DFT results

Formula & Symmetry & System & Functional & Remark & Result \\
\hline
a-SiCN:H with 21 at.% H (modeled as Si₄₆N₃₂C₂₆H₂₈) & - & reaction Si-C + H2O → Si-OH + H-C of one molecule with one Si-C bond, at one 1.9 Å bond picked as typical, with the attacked Si bonded to 2 N and 2 C, and the leaving C to 2 H and 2 Si at angles of 107°, 110° and 112° to the bond & r2SCAN on r2SCAN+rVV10 geometries & not checked against measurements; the glass is a bond-switching model; other bonds change too; this glass's gap and easiest reactions may be those of defects & pre-reactive complex energy relative to the separated reactants (free molecule and empty glass) 1.10 eV \\
reaction RuCp2* → Ru(cyclo[CCHCHCHCH])(Cp)* + H* on Al-terminated RuAl(100) precovered with 5.0 C2H5 per nm² & - & 1.61 nm² cell & harmonic transition-state theory on RPBE//rev-vdW-DF2 & may be too fast, as any rise to the separated fragments isn't counted; the reactant is unbound in this method, so this means little & log10 of the forward rate constant in s⁻¹ at 200 °C -23.9; log10 of the forward rate constant in s⁻¹ at 300 °C -17.6; log10 of the forward rate constant in s⁻¹ at 400 °C -13.2 \\
zirconium(III) nitride & Fm3̄m, No. 225 & interstitial H (Hᵢ) diffusion & DFT (r2SCAN) & not checked against measurements & activation barrier for 3D migration neglecting zero-point vibrational energy 1.34 eV; activation barrier for 3D migration including zero-point vibrational energy 1.31 eV \\
bare Ir(111) slab & - & C atom (bonded to H and 2 C, and to Ir of the surface) of intact adsorbed (1,3-cyclohexadiene)(methylcyclopentadienyl)iridium, coverage 0.98 per nm² & r2SCAN+rVV10 & partly dissociated, with a bond stretched by over 18% & bonded C–H distance 1.09 angstrom; minimum C–C bond length 1.49 angstrom; longest C-C bond distance 1.50 angstrom; d(C–Ir_surf) 2.10 angstrom; vertical distance above the highest heavy atom of the adsorbate-free surface 2.1 angstrom \\
(110)-oriented silicon with hydrogen surface termination outside the reaction site & - & gain peak (mostly the symmetric Si-H stretch of SiH3 bonded to Si) in the infrared difference spectrum (after less before, reacting groups only, field normal to the surface, 20 cm-1 line width) of the step SiH3Cl(g) → SiH3* + Cl* (at two bonded surface atoms (bare Si and bare Si)), 1.3 nm² cell & r2SCAN+rVV10 & the product may have lower forms & harmonic frequency ω 2201 cm⁻¹ \\
Al(N(CH₃)₂)F adsorbate on the IrAl(110) slab with a terminating layer of Al and Ir & - & - & rev-vdW-DF2 & - & net charge of the adsorbed species by Bader analysis 0.49 e; ΔΦ_ads at an area of 1.02 nm² per adsorbate -0.19 eV; highest harmonic vibrational frequency of the adsorbate 2986 cm⁻¹ \\
rutile SnO2 & P42/mnm & Al on Sn's site, charge 0, spin 1/2, about C2v symmetry, nucleus: Sn with 6 O at 2.06 to 2.11 Å, 4.8 Å from the atom with the most spin & DD-PBE0 on HSE06 geometries & - & integrated spin magnetization in the atom's Voronoi volume 0.000 electrons \\
hydroxylated (1̄11) face of monoclinic-phase HfO₂ bearing 2.3 terminal and 2.3 bridging OH groups per square nanometer & - & C atom (bonded to 3 H and Al) of intact adsorbed AlMe3, coverage 0.76 per nm² & r2SCAN ΔSCF on r2SCAN+rVV10 geometries & not checked against measurements & C 1s photoelectron binding-energy shift ΔE_b, taking C bonded to 3 H and Al in gaseous (CH3)3Al as zero -1.76 eV; C 1s core-level shift in the initial-state approximation, referenced to C bonded to 3 H and Al in gaseous Al(CH3)3 -0.70 eV; final-state (screening) part of the C 1s shift (relative to C bonded to 3 H and Al in gaseous AlMe3) -1.06 eV \\
wurtzite GaN doped with 8.33% Y on the cation sites & - & (0001) film at -2% biaxial strain, one quasi-random Ga44Y4N48 cell, uniform polarization reversal through the layered hexagonal structure & DFT-PBEsol & the same calculation in r2SCAN+rVV10 missed its lab check; real films switch at far lower fields & forward intrinsic coercive field (maximum-slope estimate from the switching path) 47.3 MV/cm; theoretical intrinsic coercivity from the steepest slope of the polarization-reversal path, backward 47.1 MV/cm \\
gaseous AlMe3(NCMe)⁺ & - & doublet, cation of: (acetonitrile)trimethylaluminium & ωB97X-D3(BJ) & - & length of the shortest bond between central Al and ligand C 1.931 angstrom; longest Al–C distance from the central atom to a ligand 2.330 angstrom; Al–N interatomic distance 1.974 angstrom; smallest angle subtended at aluminum by two bonded carbon atoms 100 °; largest C–Al–C bond angle 137 °; smallest C–Al–N bond angle 97 ° \\
intermediate for Si-Ge bond breaking in aqueous H₃PO₄ etching of SiGe (cluster model SiH₂(GeH₃)-GeH₃) & - & 3 further explicit waters, etchant at 1 mol/L, direct path with no adduct; at this point: with the bond broken and a new group on the center & B3LYP-D4/C-PCM & - & internuclear distance of the scissile Si–Ge bond to the leaving group 6.355 angstrom; interatomic distance between Si and O in the new bond 1.695 angstrom; ∠(new ligand–central atom–leaving group) 52 ° \\
first transition state in the aqueous oxidation of the Si-Si bond of Si(SiH3)(OH)2-SiH3 (a cluster model of silicon) by H2O2 with H3O⁺ & - & 3 further explicit waters, etchant at 1 mol/L, its parts already together, multistep oxidation; at this point: Si-O forms and H transfer & B3LYP-D4/C-PCM & - & Si(central)–Si(leaving) bond length 2.352 angstrom; imaginary frequency (absolute value) 399 cm⁻¹; forming Si–O bond distance 1.934 angstrom; bond angle between the attacking and departing groups 91 ° \\
copper & Fm3̄m, No. 225 & atomic Cl adsorbate on the (111)-oriented surface, unreconstructed, with the B step (close-packed, with a triangular microfacet), on the vicinal (332) surface with terraces 11.7 Å wide, one Cl per 7.6 Å of step, with Cl at the step, bonded to 1 Cu of the step's edge and 1 Cu of the terrace & DFT-PBEsol & not checked against measurements; on a coarse k-mesh; may be a saddle & energy above the most favorable binding site at the step 0.39 eV \\
anosovite-type tritantalum pentanitride & - & Cr interstitial (Crᵢ) & r2SCAN with HSE06 band edges & a lower state may be missing; a further charge may be stable & highest thermodynamically stable charge state 6 e; lowest thermodynamically stable charge state 0.00 e \\
CO on Ru(101̄5) with 14.8 preadsorbed O atoms per nm² & - & 1.35 nm² cell & rev-vdW-DF2 & the search may have missed a lower arrangement of the layer & net charge of the adsorbed species by Bader analysis -0.01 e; change in surface work function after adsorption -0.22 eV; highest harmonic vibrational frequency of the adsorbate 2035 cm⁻¹ \\
clean a-Al₂O₃ slab & - & Si atom (in Cl2Si; bonded to 2 Cl, and to 2 O of the surface) of reacted SiCl4 (split into Cl2Si (on O) and 2 × Cl (on Al)), coverage 0.90 per nm² & PBEsol ΔSCF on r2SCAN+rVV10 geometries & its lab check passed, but had no case like this; one small patch, and a learned potential made the glass; other products may be lower & binding energy E_b of the silicon 2p3/2 level with respect to the vacuum level of the surface without adsorbates (calibrated to one measured line) 109.46 eV \\
aqueous cleavage of the Si-O bond of Si(OH)3-OSiH3 (a cluster model of SiO2) by water (helped by acetic acid) & - & 3 further explicit waters, etchant at 1 mol/L, associative path & ωB97M-V/SMD//B3LYP-D4 & this method missed its lab check; in ωB97M-V/SMD it lies below a neighboring minimum, so is no barrier from that side & Gibbs free energy of TS3 (H transfer) relative to the separated reactants at 25 °C 75.7 kJ/mol \\
elementary step Rh(CH₃)F₅* → RhF₅* + CH₃* on RhAl(110) with mixed Al/Rh termination & - & - & harmonic transition-state theory on RPBE//rev-vdW-DF2 & the barrier may be far too high, as the path may not begin at the reactant's lowest pose; only an estimate, as no saddle converged & log10 of the forward rate constant in s⁻¹ at 200 °C 0.5; log10 of the forward rate constant in s⁻¹ at 300 °C 2.6; log10 of the forward rate constant in s⁻¹ at 400 °C 4.0; lg(k_rev/s⁻¹) at 300 °C, site-normalised, unit coverages -6.4 \\
titanium monosilicide & Pnma, No. 62 & H interstitial (Hᵢ), under 1 bar of H2, if no compound forms & PBEsol on rescaled r2SCAN geometries & not checked against measurements & base-10 logarithm of the solid solubility of hydrogen at 100 °C in atoms per matrix atom -3.6; base-10 logarithm of the solid solubility of hydrogen at 400 °C in atoms per matrix atom -3.6; base-10 logarithm of the solid solubility of hydrogen at 800 °C in atoms per matrix atom -3.7 \\
O vacancy–Cl complex near the amorphous Al₂O₃/bixbyite In₂O₃(001) interface & - & 0.0 Å into the bixbyite In2O3 from interface 1 & hybrid DFT (HSE06) & one site in one model; includes a wider rearrangement of the stack; not checked against measurements & reaction energy ΔE for passivation with a reservoir of Cl₂ molecules and the Fermi level in the middle of the bixbyite In₂O₃ band gap (exothermic if ΔE < 0) -2.38 eV; passivation reaction energy (negative if exothermic) from HCl, releasing 1/2 H2 (Fermi level at mid-gap of bixbyite In2O3) -1.40 eV \\
pre-reaction complex of the gas-phase protolysis SnCl₂ + N₂H₄ → Sn(NH₂NH)Cl + HCl & - & singlet & PBE0-D3(BJ)//ωB97X-D3(BJ) & not checked against measurements & 298 K enthalpy referenced to the isolated reactants -102.8 kJ/mol \\
amorphous gallium zinc oxide with an atomic Ga:Zn ratio of 2:1 & - & Ga atom (with a share of the trapped electrons; neighbours O at 1.89, 1.98 and 2.07 Å; nearest metal Ga at 2.64 Å; 1.42 Å from the defect) at an O vacancy (charge 0; the missing O was bonded to 3 Ga; nearest metals Ga at 1.4 Å, Ga at 1.6 Å, Ga at 2.3 Å, Zn at 3.2 Å and Ga at 3.3 Å) & LAK on r2SCAN geometries & such values missed their lab check; a learned potential made the glass; the sign means little, as η is near 1 & C_Q(⁷¹Ga) -30.9 MHz; quadrupole asymmetry parameter η 0.97 \\
gas-phase reaction WBr5 + NH3 → WBr4(NH2) + HBr & - & - & PBE0-D3(BJ) & spin-orbit coupling is treated only roughly & magnitude of the imaginary frequency at the transition state 551 cm⁻¹; d_TS(N-H), breaking bond 1.448 angstrom; d_TS(W-Br), breaking bond 3.414 angstrom; forming Br-H bond length in the transition state 1.577 angstrom; forming W-N bond length in the transition state 2.006 angstrom \\
wurtzite GaN with Lu on 4.17% of the cation sites & - & stress-free, one quasi-random Ga46Lu2N48 cell & DFT (r2SCAN) & not checked against measurements & thickness coupling coefficient kt² 1.8 % \\